DFT (PBE) predicts that tetragonal LiBaTeF (P4/nmm) has a calculated E_gap of 2.63 eV.
GW (G0W0@PBEsol) gives BaTiO2S (P4/mmm) a calculated E_gap of 1.70 eV.
DFT-LDA gives ilmenite TiFeO3 (R-3) a calculated E_gap of 0.00 eV.
GW (G0W0@PBE) predicts that hexagonal scandium(III) nitride (P6_3/mmc) (+0.75% (0001) biaxial strain) has a calculated E_gap of 1.60 eV. When unstrained ScN (Fm-3m) is measured, the band gap is 0.9 eV.
PBE+D3(BJ) predicts that hexagonal SbNbTe4 (P-6m2) (4 GPa) has a calculated E_gap of 0.00 eV.
DFT (PBE) predicts that Ba2FeNbO6 (P4/mmm) (+0.8% biaxial strain in the (110) plane) has a calculated E_gap of 0.00 eV.
DFT (PBE) predicts that orthorhombic Ru3VZr2Si3 (Amm2) (+1% (001) biaxial strain) has a calculated E_gap of 0.00 eV.
DFT-LDA gives rhombohedral MnCdS2 (R3m) (remark: not the ground state; doubtful: the gap is so narrow that the bands may be crossed or inverted) a calculated E_gap of 0.13 eV. In the lab, Mn0.5Cd0.5S (alloy) shows an optical gap of 2.24 eV (powder, direct-gap plot, (αhν)^2, diffuse reflectance Tauc plot).
DFT-LDA gives rhombohedral Ti2Si2MoC5 (R3m) (-0.5% (10-10) biaxial strain) a calculated E_gap of 0.00 eV.
GW (G0W0@PBE) gives LiNbO3-type magnesium metasilicate (+3% axial strain in the [0001] direction) a calculated E_gap of 7.23 eV. Experimentally, unstrained MgSiO3 (enstatite, Pbca) has a band gap of 8.8 eV (300 K, normal-incidence specular reflectance).
r2SCAN meta-GGA gives monoclinic ordered In0.2Sc0.6Al0.2N (Cm) a calculated E_gap of 1.55 eV.
DFT (PBEsol) gives cubic Cd13Cs (Fm-3c) a calculated E_gap of 0.00 eV.
optB86b-vdW predicts that HfVO4 (Pmc21) has a calculated E_gap of 0.00 eV.
GW (G0W0@PBE) gives tetragonal ordered Na0.5Li0.5Cl (P4/mmm) a calculated E_gap of 8.24 eV.
PBE+D3(BJ) predicts that orthorhombic ordered InP0.25As0.5Sb0.25 (Pmm2) (-1.2% (001) biaxial strain) has a calculated E_gap of 0.00 eV.
PBE+D3 gives trigonal ordered Cd0.25Zn0.75S0.5Se0.5 (P3m1) (lattice parameters set to MgZn3S2Se2 values) a calculated E_gap of 0.91 eV.
GW (G0W0@PBE) predicts that trigonal Ge2Si (P3m1) has a calculated E_gap of 0.88 eV.
r2SCAN meta-GGA gives a freestanding sheet of germanium(II) sulfide a calculated E_gap of 1.54 eV.
vdW-DF2 gives orthorhombic Ni3CoSi8 (Pmmm) (-1% (001) biaxial strain) a calculated E_gap of 0.00 eV.
DFT-LDA predicts that tetragonal Sn3ZnO4 (P4mm) has a calculated E_gap of 1.18 eV.
DFT (PBE) predicts that orthorhombic SnGaCu6 (Pmm2) (+0.8% (001) biaxial strain) has a calculated E_gap of 0.00 eV.
PBE+D3(BJ) gives zinc-blende GaP (F-43m) (+4.5% shear strain between [110] and [001]) a calculated E_gap of 1.20 eV. In the lab, unstrained GaP (F-43m) shows a band gap of 2.26 eV (approximate).
GW (G0W0@LDA) predicts that cubic calcium dichloride (Fm-3m) has a calculated E_gap of 7.56 eV. In the lab, CaCl2 (Pnnm) shows a band gap of 10.5 eV (single crystal, XPS and quantum yield).
GW (G0W0@LDA) gives ZrS2 (P-3m1) a calculated E_gap of 1.52 eV. As measured, ZrS2 (P-3m1) has a band gap of 1.68 eV (1T).